DFT results

- Ta3Ni (Pm-3n, No. 223): RPA@r2SCAN formation energy 0.0 eV atom⁻¹
- Pb2SiGe5 (Cm, No. 8): PET-OMAD-S (machine-learned potential) mean atomic volume 27 Å³ per atom